Simulation summary

With r²SCAN, we obtain for HgZn4S3Te2 (R3m) a harmonic average of the effective mass of holes over crystal directions of 0.248 m_e.
Calculations on tetragonal AgCuHgSiS4 (I-4) with r2SCAN+D3(BJ)-ATM yield a harmonic average of the effective mass of holes over crystal directions of 0.445 m_e.
Calculations on a sheet of NbTeI3 (P2/c) (1 layer) with LDA (remark: doubtful) yield a harmonic average of the effective mass of holes over crystal directions of 0.835 m_e.
With rVV10, we obtain for a 2D form of monoclinic WMo2S4Te2 (Cm) (N = 2 layers) a harmonic average of the effective mass of holes over crystal directions of 1.638 m_e.